Simulation summary

Task: estimate the BEEF-vdW on rescaled rev-vdW-DF2 geometries result for Ir_Si in RhSi(011) (MnP type, Si termination, depth 1.4 Å) (b < a < c setting) (remark: the same calculation in rev-vdW-DF2 missed its lab check on pure metals).
Answer: E_sub (Ir replacing Si, solid Ir and Si as references) 3.02 eV and impurity segregation energy, E(this site) − E(same site type 4.2 Å deep) -0.53 eV

Q: What does RPBE on r2SCAN geometries give for Ta on Ni's site in amorphous Ni60Nb40 (mean over sites) (remark: not checked against measurements; a learned potential made the glass; only 2 sites gave a value)?
A: The substitution energy relative to bulk Ta and bulk Ni is 0.98 eV.